1. diamond NV⁻ colour centre with silicon in three cap positions: r2SCAN hyperfine tensor anisotropic hyperfine constant b of ¹³C at C1 28.6 MHz
2. NV⁻ in 3C-SiC with back Sn at (+0.5, +0.5, 0)% strain: r2SCAN hyperfine tensor anisotropic hyperfine constant b of ¹³C at C1 24.4 MHz